1. tetragonal LaO₂SbY (I4mm): r2SCAN (remark: metallic, and in good metals electrons carry most of the heat) Pugh's ductility index (B/G) 2.32, longitudinal wave speed cL 4.39 km s⁻¹, vt 2.30 km s⁻¹, vm 2.57 km s⁻¹, Debye temperature (ΘD) 276 K, minimum lattice thermal conductivity 0.65 W/mK
2. Na10Be4Si4O17 (P-43m): r2SCAN conduction-band density-of-states effective mass 0.48 mₑ, electron effective density of states (Nc) at 300 K 8.5e+18 cm^-3, energy separation to the next conduction band 2.66 eV, effective mass of a hole (m*h) 3.0 mₑ, effective hole mass for density of states calculations 2.8 mₑ, effective density of states for holes at T = 300 K 1.1e+20 cm^-3
3. Sc5Ru6Si (Immm): r2SCAN volume 15.5 Å³ per atom
4. tetragonal Fe₃In₁₆La₄ (P4/mmm): r2SCAN mean atoms-in-molecules (AIM) charge on La 1.28 e, mean atoms-in-molecules (AIM) charge on Fe -0.07 e, mean atoms-in-molecules (AIM) charge on In -0.31 e
5. AuAl7 (Fm-3m): r2SCAN electronic density of states N(EF) with SO coupling 0.28 per eV per atom
6. Rb3NdHo2Te6 (C2/m): HSE06 (remark: 4f levels left out) calculated minimum direct band gap 2.57 eV
7. hexagonal C₂GeInTi₄ (P-6m2): r2SCAN K0 150 GPa
8. trigonal BaCu₃GaS₄ (P3₂21): r2SCAN shifted to the HSE06 gap refractive index perpendicular to the c axis at 589 nm 2.79, refractive index along the c axis at 589 nm 2.73